Simulation summary

Q: What does r²SCAN give for Ti4Mn3Pd (space group P4/mmm) (-0.8% uniaxial strain along [110]) (remark: doubtful: the cell may not be fully relaxed)?
A: The distance from manganese to the closest atom in its first coordination shell is 2.583 angstrom and the distance from Mn to its farthest first-shell neighbor is 2.680 angstrom.

Q: What does r²SCAN give for TaZrCo4Mo2 (space group P-4m2)?
A: The DOS within ~0.2 eV of EF is 0.947 states/eV per atom.